DFT results

LC-ωPBE-D3(BJ)/SMD//B3LYP-D4 with no outer waters and a literature proton hydration energy predicts that the aqueous half-reaction [Fe(NH3)4(H2O)2]³⁺ + e⁻ ⇌ [Fe(NH3)4(H2O)2]²⁺ (remark: the same calculation in ωB97M-V/SMD missed its lab check; the method's mean absolute error on like measurements is 0.44 V; a species may have a lower form) has a standard reduction potential vs SHE of 1.35 V. RPBE//r²SCAN+rVV10 gives the etch step (*Si)GeH(OH)2 + HCl(g) → *SiH + GeHCl(OH)2(g) (HCl breaking the last Ge-Si back bond) on (111)-oriented silicon in which every top surface atom carries one H atom (1.15 nm² slab model) (remark: r2SCAN+rVV10 missed its lab check on barriers) an activation barrier (from the adsorbed state) of 1.75 eV, a transition-state energy (relative to the separated reactants) of 1.67 eV and a reverse barrier (from the adsorbed products) of 2.12 eV. HSE06 predicts that interstitial carbon (C(i)) in 4H-SiC (4H polytype, charge 0, spin 1, about Cs symmetry, nucleus: Si with 4 C at 1.78 to 1.89 Å, 2.64 Å from the atom with the most spin) (remark: the isotropic part lacks core polarization) has an isotropic ²⁹Si hyperfine coupling a of -52.0 MHz and an axial ²⁹Si hyperfine coupling b (A∥ = a + 2b) of -4.75 MHz. a collision-limit estimate on CCSD(T)//PBE0-D3(BJ) predicts that the gas-phase reaction MoOBr3 → MoBr3 + O (remark: not checked against measurements) has a log10 of an upper bound on the high-pressure rate constant in s⁻¹ (200 °C) of -48.5, a log10 of an upper bound on the high-pressure rate constant in s⁻¹ (300 °C) of -37.1 and a log10 of an upper bound on the high-pressure rate constant in s⁻¹ (400 °C) of -29.1.